{"formula": "elementary step W(CH3)Br* + * → WBr* + CH3* on W(110)", "xc": "harmonic transition-state theory on rev-vdW-DF2", "remark": "this method missed its lab check on barriers", "log10(k_f/s⁻¹) at 200 °C": 3.6, "log10(k_f/s⁻¹) at 300 °C": 5.2, "log10(k_f/s⁻¹) at 400 °C": 6.4, "log10(k_rev/s⁻¹) at 300 °C, per site at unit coverages": 6.6}
{"formula": "diamond cubic Si", "sg": "Fd-3m", "case": "interstitial Fe, in its lowest form at each charge", "xc": "HSE06", "isotropic elastic dipole in charge state 0 (positive for lattice expansion) [eV]": 0.7}
{"formula": "fluorinated (0001)-oriented alpha-phase Al2O3, fluorine areal density 10.2×10¹⁴ cm⁻²", "case": "ligand transfer F* + SiHCl(CH3)2 → Cl* + SiHF(CH3)2, which hands Cl to a top Al atom (originally bonded to 2 O and 2 F), 1.37 nm² cell", "xc": "r2SCAN+rVV10", "remark": "this method missed its lab check on barriers; the starting site has a lower form", "forward activation barrier starting from the adsorbed reactant [eV]": 0.49, "transition-state energy vs. reactants at infinite separation [eV]": -0.26, "reverse activation energy from the adsorbed products [eV]": 0.58, "effective barrier including desorption, defined as the largest rise from any state to a later state [eV]": 0.65}
{"formula": "indium zinc oxide (amorphous, 1 In per 3 Zn)", "case": "O atom (bonded to 3 In and 1 Zn; 2.77 Å from the defect) at interstitial H (charge +1; as a hydroxyl; nearest metals Zn at 2.4 Å, Zn at 2.5 Å, Zn at 2.5 Å, Zn at 2.5 Å and In at 2.6 Å)", "xc": "LAK on r2SCAN geometries", "remark": "such values missed their lab check; a learned potential made the glass", "¹⁷O quadrupolar coupling constant C_Q [MHz]": -2.17}
{"formula": "5-layer stack of WS2 in AbA BcB CaC AcA CbC stacking", "case": "sites lettered from the bottom, anions in capitals", "xc": "LDA", "remark": "not checked against measurements; the LDA lacks long-range dispersion", "interlayer binding energy per unit area per interface [meV Å⁻²]": 12.24}
{"formula": "process PtOBr(g) + e⁻ → PtBr(g) + O⁺(g) + 2e⁻", "xc": "B2GP-PLYP-D3(BJ)//ωB97X-D3(BJ)", "remark": "not checked against measurements; a ground state's spin is unsure", "thermochemical threshold at 0 K [eV]": 17.47}
{"formula": "wurtzite-structure GaN containing 16.7 at.% beryllium and 16.7 at.% silicon relative to total cations", "case": "stress-free, one quasi-random Ga32Be8Si8N48 cell", "xc": "r2SCAN", "remark": "not checked against measurements", "v_L along c at constant D [km s⁻¹]": 8.79}
{"formula": "the reaction cyclo[C(CH2)CHCHCHCH]* → cyclo[C(CH)CHCHCHCH]* + H* on Ni-terminated δ-Ni2Si(100) (axes b < a < c)", "xc": "RPBE//rev-vdW-DF2", "activation barrier relative to the adsorbed reactant [eV]": 1.35, "apparent activation energy relative to the gas-phase reactant [eV]": 0.02}